First-principles data

## InSeO3F (space group P21/m), (100) face, 8.4 Å thick film
DFT-LDA results
remark: doubtful: it includes the strain energy of another functional's geometry
surface formation energy: 0.50 J m-2

## ZnRh5Mo4 (space group P4/mmm), (101) face, 8.1 Å thick film
HISS results
remark: doubtful: it includes the strain energy of another functional's geometry
surface formation energy: 3.02 J m-2

## SrPt2CuGa (space group I-4m2), (100) surface, 4.2 Å film
HISS results
remark: doubtful: it includes the strain energy of another functional's geometry
surface formation energy: 1.04 J m-2

## Ba2SrAu6 (space group P6/mmm), (10-10) surface, 21.4 Å film
PET-OMAD-S (machine-learned potential) results
surface formation energy: 0.71 J m-2

## CrW4Ta3 (space group P4/mmm), (110) face, 8.9 Å thick film
PET-OMat-S (machine-learned potential) results
surface formation energy: 2.77 J m-2

## WMo2Co2 (space group I4mm), (110) surface, 4.4 Å film
r2SCAN meta-GGA results
remark: doubtful: it includes the strain energy of another functional's geometry
surface formation energy: 2.77 J m-2

## Cd4ZnSe2Te3 (space group R3m), (11-20) surface, 4.4 Å film
r2SCAN meta-GGA results
surface formation energy: 0.24 J m-2

## Al3Fe4 (space group I4/mmm), (101) face, 8.7 Å thick film
rev-vdW-DF2 results
remark: doubtful: it includes the strain energy of another functional's geometry
surface formation energy: 2.41 J m-2

## In4P3As (space group P3m1), (11-20) surface, 8.4 Å film
r2SCAN+D3(BJ)-ATM results
surface formation energy: 0.70 J m-2

## RhTa (space group P2/m), (001) face, 11.3 Å thick film
DFT (PBEsol) results
surface formation energy: 2.51 J m-2

## Au4Zn (space group R-3m), (10-11) surface, 7.5 Å film
DFT (PBEsol) results
surface formation energy: 1.02 J m-2

## Ni3Pd2 (space group R-3m), (10-11) face, 6.8 Å thick film
MACE-MPA-0 (machine-learned potential) results
surface formation energy: 1.88 J m-2

## Hg2CdTe3 (space group Cc), (010) face, 6.9 Å thick film
N12 results
remark: doubtful: it includes the strain energy of another functional's geometry
surface formation energy: 0.14 J m-2

## Ga8Ni6Mg (space group R-3), (10-11) face, 11.2 Å thick film
r2SCAN meta-GGA results
surface formation energy: 1.74 J m-2

## FeMnGe (space group Pmmn), (010) face, 3.8 Å thick film
HSE12s results
remark: doubtful: it includes the strain energy of another functional's geometry
surface formation energy: 1.09 J m-2

## delafossite ScAgO2 (space group R-3m), (11-20) surface, 9.6 Å film
DFT-LDA results
remark: doubtful: it includes the strain energy of another functional's geometry
surface formation energy: 1.21 J m-2

## L12 Rh3V, (111) face, 6.5 Å thick film
DFT (PBEsol) results
surface formation energy: 2.67 J m-2

## Co5NiAl6 (space group P2/m), (100) surface, 18.0 Å film
HSE06 hybrid DFT results
remark: doubtful: it includes the strain energy of another functional's geometry
surface formation energy: 2.27 J m-2

## InV2 (space group I4/mmm), (110) face, 11.2 Å thick film
optB88-vdW results
remark: doubtful: it includes the strain energy of another functional's geometry
surface formation energy: 1.85 J m-2

## tistarite (Ti2O3), (11-20) face, 7.6 Å thick film
DFT (PBEsol) results
surface formation energy: 1.43 J m-2

## MgB (space group R-3m), (11-20) face, 9.4 Å thick film
DFT-LDA results
remark: doubtful: it includes the strain energy of another functional's geometry
surface formation energy: 1.77 J m-2

## InZnY2 (space group Fm-3m), (110) face, 12.8 Å thick film
r2SCAN+SOC results
surface formation energy: 1.09 J m-2

## Pt8Co (space group I4/mmm), (100) face, 4.1 Å thick film
PBEsol+SOC results
remark: doubtful
surface formation energy: 2.40 J m-2

## Cu3AgRu2 (space group Amm2), (110) face, 4.4 Å thick film
DFT (PBEsol) results
surface formation energy: 1.47 J m-2